Computed values

With HSE, we obtain for a defect pair of the hydrogen interstitial and a carbon-for-oxygen substitution in alpha-quartz SiO$_{2}$ (P3$_{2}$21, No. 154) (charge 0, spin 1/2, about C1 symmetry, nucleus: Si with 3 O at 1.61 to 1.62 Å and 1 C at 1.80 Å, 1.8 Å from the atom with the most spin, mean of 2 alike) (remark: the isotropic part lacks core polarization) an isotropic hyperfine interaction with the ²⁹Si nucleus of 50.0 MHz and a ²⁹Si anisotropic HFCC A$_{aniso}$ (A∥ = A$_{iso}$ + 2A_aniso) of -1.88 MHz. With r2SCAN+rVV10, we obtain for Ir2 cluster on Ir(111) (lowest heaped or upright form) a shortest Ir-Ir bond length in the cluster of 2.25 Å, a d$_{min}$(Ir_surf) of 2.45 Å, a cluster net charge from Bader analysis of -0.02 e, a net spin magnetization of the cluster by Hirshfeld partitioning of 1.7 μB and an adhesion energy relative to the free cluster frozen in its supported geometry (positive = bound) of 5.27 eV. With rev-vdW-DF2, we obtain for intralayer Co interstitial in free-standing monolayer 2H-MoSe$_{2}$ (remark: the same atoms are lower as another defect; such values missed their lab check) a (1+/0) level relative to the valence band maximum of -0.07 eV, a (1+/0) level's depth below the conduction band minimum of 1.56 eV, a vacuum-referenced (+1/0) charge transition level of -5.60 eV, a (0/1-) level relative to the valence band maximum of 0.85 eV, a (0/1-) level's depth below the conduction band minimum of 0.64 eV and a vacuum-referenced (0/-1) charge transition level of -4.68 eV. Calculations on C$_{2}$H$_{6}$ adsorbed on Cl-terminated Ge(100)-(2×1) with one Cl per dimer atom (coverage 0.78 per nm², intact) with r2SCAN+rVV10 yield a closest nonbonded contact between adsorbate C and surface Cl of 3.51 Å, a largest change in carbon-hydrogen bond length on adsorption of 0.001 Å and a maximum adsorption-induced C–C bond length change of 0.000 Å. Calculations on an O vacancy with two H inside, in amorphous InGaO (cation ratio In:Ga = 3:1) (mean over sites) with HSE (remark: a learned potential made the glass; not checked against measurements; in r2SCAN it would probably ionise first at some sites) yield a minimum one-step diffusion barrier for H hopping between metal neighbors in the 0 charge state of 0.79 eV. Calculations on an In atom (bonded to 5 O; 3.88 Å from the defect) at an O vacancy (charge +2; the missing O was bonded to 3 In and 1 Zn; nearest metals In at 2.3 Å, Zn at 2.5 Å, In at 2.7 Å, In at 3.2 Å and In at 3.3 Å) in In-Zn-O in the amorphous phase (In:Zn at. ratio 1:2) with r²SCAN (remark: such values missed their lab check, which had only other elements; a learned potential made the glass) yield an indium-115 quadrupolar coupling C_Q of 171 MHz and a η$_{Q}$ of 0.82. With rev-vdW-DF2//r2SCAN+rVV10, we obtain for XeF$_{2}$/H/Si$_{0.5}$Ge$_{0.5}$(100)-(2×1) with 1 ML H, i.e. one H per surface dimer atom (coverage 0.82 per nm², intact) (remark: not checked against measurements; one random arrangement of the alloy; at best metastable, as a reacted form is lower in r2SCAN+rVV10) an adsorption energy E$_{ads}$ (negative = exothermic) of -0.29 eV. With r²SCAN, we obtain for Sc$_{3}$TlB (Pm$\bar{3}$m, No. 221) (r2SCAN structure) a mean Fermi velocity v$_{F}$ of 3.17 ×10⁵ m/s. With r2SCAN+rVV10, we obtain for wurtzite AlN with Gd on 33.3% of the cation sites ((0001) film at +1% biaxial strain, one quasi-random Al32Gd16N48 cell) a mean BEC of Al perpendicular to c of 2.65 e, a mean c-axis Born effective charge of Al of 2.75 e, a mean BEC of Gd perpendicular to c of 3.19 e, a mean c-axis Born effective charge of Gd of 3.40 e, a mean BEC of N perpendicular to c of -2.83 e and a mean c-axis Born effective charge of N of -2.96 e. Calculations on a hydrogen-for-oxygen substitution in C-type Dy$_{2}$O$_{3}$ (in the growth that favours it most, with chemical potentials relative to the elements of -1.18 eV for H and -6.32 eV for O) with r2SCAN with HSE06 band edges (remark: the guest's 4f shell is frozen; not checked against measurements) yield a charge-state +1 formation energy (E$_{F}$ at the VB maximum) of -3.89 eV, a charge-state -1 formation energy (E$_{F}$ at the VB maximum) of 5.92 eV and a ΔH$_{f}$ (E$_{F}$ = E$_{VBM}$ + E$_{g}$/2) of -1.16 eV. With HSE06-D3(BJ)//r2SCAN+rVV10, we obtain for the reaction [C4H10N]* + HfCl4 → Cl* + [C4H10N]HfCl3 at a full inhibitor layer of butylamine (bound by BuNH2 + OH* → C4H10N* + H2O; 4.2 per nm²), less one molecule per cell, on amorphous HfO$_{2}$ with 6.7×10¹⁴ OH/cm² (1.19 nm² cell) (remark: not checked against measurements; one patch of a glass that a learned potential made) an overall reaction energy, separated reactants to separated products of -0.29 eV. Calculations on Sb-doped wurtzite AlN with Sb on 4.17% of cation sites (stress-free, one quasi-random Al46Sb2N48 cell) with r2SCAN+rVV10 yield a mean BEC of Al perpendicular to c of 2.57 e, a mean c-axis Born effective charge of Al of 2.73 e, a mean BEC of Sb perpendicular to c of 2.25 e, a mean c-axis Born effective charge of Sb of 3.13 e, a mean BEC of N perpendicular to c of -2.56 e and a mean c-axis Born effective charge of N of -2.74 e.